Computed values

Q: What does r²SCAN give for an In atom (neighbours O at 2.04, 2.16, 2.19, 2.23, 2.24 and 2.63 Å; nearest metal In at 3.22 Å; 2.28 Å from the defect) at interstitial H (charge +1; as a hydroxyl; nearest metals In at 2.3 Å, Zn at 2.4 Å, Zn at 2.4 Å, Ga at 2.7 Å and In at 2.8 Å) in amorphous InGaZnO4 (cooled at 3 K/ps) (remark: not checked against measurements; a learned potential made the glass; includes a lasting rearrangement of the glass; without the cell's charged background, about 0.2 eV higher per unit of positive charge; with the core hole its sign may differ)?
A: The initial-state In 1s binding-energy shift (relative to its element's mean in the defect-free film) is 0.01 eV and the initial-state In 1s binding-energy shift (relative to the same atom without the defect) is 0.51 eV.